Q: What does r2SCAN+rVV10 give for an unsupported (100) nanosheet comprising 2 cationic layers of orthorhombic Pbcn-HfO2 (Miller indices referred to a 4.9 × 5.7 × 5.2 Å cell, clean surface) (remark: not checked against measurements; the film left that phase as it relaxed, and what it became depends on the search)?
A: The layer-resolved ECoN averaged over both slab faces, cation layer 1 from the surface is 5.0.

Q: What does r2SCAN-D4//ωB97X-D3(BJ) give for the dissociative (e,2e) ionization of gas-phase Ga(SH) to Ga⁺ and neutral SH (remark: not checked against measurements)?
A: The 0 K thermochemical threshold energy is 9.72 eV.

Q: What does harmonic transition-state theory on r2SCAN+rVV10//rev-vdW-DF2 give for the fragmentation of surface-bound CCHCHCC into surface-bound CHCHCC and a carbon adatom on the (001) face of beta-Mo2N terminated by molybdenum and nitrogen (remark: the same calculation in rev-vdW-DF2 missed its lab check on barriers)?
A: The lg(k_fwd/s⁻¹) at 200 °C is 4.5, the lg(k_fwd/s⁻¹) at 300 °C is 5.9, the lg(k_fwd/s⁻¹) at 400 °C is 6.8 and the common logarithm of the rate constant of the back reaction in s⁻¹ per site, at 300 °C and unit coverages is 0.8.

Q: What does r2SCAN on HSE06 geometries give for antisite gallium on the nitrogen sublattice (Ga_N) in GaN (gallium(III) nitride) (charge +3, spin 1/2, about Cs symmetry, nucleus: Ga with 4 N at 1.92 to 1.96 Å, 4.63 Å from the atom with the most spin, mean of 2 alike) (remark: this charge is never the stable one; the sign means little, as η is near 1)?
A: The ⁶⁹Ga quadrupole coupling constant is 12.4 MHz.

Q: What does DD-PBE0 on HSE06 geometries give for an oxygen–nitrogen defect pair (O_i–N_i) in 4H-carborundum (4H polytype, charge 0, spin 1/2, about Cs symmetry, nucleus: C with 1 N at 1.35 Å, 1 O at 1.36 Å and 2 Si at 1.89 Å, 1.35 Å from the atom with the most spin) (remark: this charge is never the stable one)?
A: The ¹³C Fermi contact term a is -11.7 MHz, the b(¹³C) (where A∥ = a + 2b) is 21.0 MHz and the net unpaired spin inside the atomic Voronoi polyhedron is 0.161 electrons.

Q: What does HSE06 on r2SCAN geometries give for an O atom (of a hydroxyl; neighbours Zn at 1.97 Å (which has 4 O), In at 2.23 Å (6 O), In at 2.30 Å (5 O); H at 0.987 Å; 0.99 Å from the defect) at interstitial H (charge -1; as a hydroxyl; nearest metals Zn at 2.5 Å, Ga at 2.8 Å, In at 2.8 Å, In at 3.0 Å and In at 3.0 Å) in amorphous indium gallium zinc oxide with an atomic ratio of In:Ga:Zn = 2:1:1 (remark: such values missed their lab check; a learned potential made the glass; it may ionize in a larger cell; metals trap two of the electrons, and in HSE06 such forms are almost never as stable as charge +1)?
A: The ¹⁷O quadrupole coupling constant (C_Q) is -5.66 MHz and the EFG asymmetry parameter η is 0.09.

Task: estimate the scalar-relativistic ωB97M-V result for an isolated pair of neutral Be and O atoms (lowest electronic state found, relative to the separate atoms) (remark: not checked against measurements).
Answer: V(r = 0.25 Å) 515.3 eV, V(r = 0.3 Å) 341.5 eV, V(r = 0.35 Å) 236.9 eV, V(r = 0.4 Å) 171.4 eV, V(r = 0.45 Å) 128.9 eV and V(r = 0.5 Å) 100.2 eV

Q: What does ωB97X-D3(BJ) give for gaseous HfOI⁻ (singlet, anion of: iodooxohafnium)?
A: The vibrational wavenumber in the harmonic approximation (mode 1 out of 3, lowest first) is 102 cm^-1, the vibrational wavenumber in the harmonic approximation (mode 2 out of 3, lowest first) is 168 cm^-1 and the vibrational wavenumber in the harmonic approximation (mode 3 out of 3, lowest first) is 918 cm^-1.